Task: estimate the r²SCAN on HSE06 geometries result for a P-on-N substitution neighboring a Li-on-Ga substitution (P_N–Li_Ga) in hexagonal GaN (charge -1, spin 1/2, about C3v symmetry).
Answer: spin population summed over all Ga atoms 0.05 electrons, spin population summed over all Li atoms 0.04 electrons, spin population summed over all N atoms 0.43 electrons and spin population summed over all P atoms 0.47 electrons

Task: estimate the DD-PBE0 on HSE06 geometries result for a Zr-on-Ga substitution (Zr_Ga) in cubic GaP (charge -1, spin 1, about Td symmetry) (remark: a mean over unlike nuclei or directions).
Answer: spin population summed over all Ga atoms 0.40 electrons, spin population summed over all P atoms 0.55 electrons and spin population summed over all Zr atoms 1.05 electrons

Task: estimate the PBEsol on HSE06 geometries result for an Ir-on-Ga substitution (Ir_Ga) in monoclinic Ga2O3 (charge +1, spin 1/2, on the Ga site with 6 O at a mean 2.00 Å, about Cs symmetry).
Answer: spin population summed over all Ga atoms 0.01 electrons, spin population summed over all Ir atoms 0.60 electrons and spin population summed over all O atoms 0.39 electrons